Simulation summary

Compound & Symmetry & Theory & Colour CIELAB (L*) & Colour CIELAB (a*) & Colour CIELAB (b*) & Colour CIELAB (C*) \\
\hline
Ge$_{3}$Hf$_{3}$Zr$_{2}$ & P6$_{3}$/mcm & r2SCAN & 77 & 0.00 & 3 & 3 \\